## a free-standing (010) film of 6 cation layers cut from monoclinic (P21/c) Hf0.5Zr0.5O2, Hf and Zr in alternate planes, at +3% biaxial strain, bare
PBEsol on r2SCAN+rVV10 geometries results
remark: not checked against measurements
magnitude of the vacuum-level step across the film: 0.01 eV

## isolated GeO2(100) slab of 6 cation planes built from the α-PbO2-like Pbcn phase, indexed with a = 4.3 Å, b = 5.3 Å, c = 4.8 Å, coverage of 1 H2O per 25 Å² on each surface
LDA on r2SCAN+rVV10 geometries results
remark: not checked against measurements; sensitive to the arrangement of H
magnitude of the vacuum-level step across the film: 0.00 eV

## self-standing TiO2(010) film of 6 cationic layers derived from the bulk brookite structure, indexed with a = 9.2 Å, b = 5.4 Å, c = 5.1 Å, coverage of 5 H2O per 47 Å² on each surface
PBEsol on r2SCAN+rVV10 geometries results
remark: not checked against measurements; some molecules are loosely bound and turn easily; sensitive to the arrangement of H
magnitude of the vacuum-level step across the film: 0.00 eV

## unsupported ZnO(110) film (NaCl structure, Fm-3m, 10 cation layers), 2×2 slab, coverage of 5 H2O per 51 Å² on each face
r2SCAN+rVV10 results
remark: not checked against measurements; some molecules are loosely bound and turn easily; sensitive to the arrangement of H
magnitude of the vacuum-level step across the film: 0.01 eV
ionisation energy change ΔIE from the bare film (bulk band-edge reference, two-face average): -0.31 eV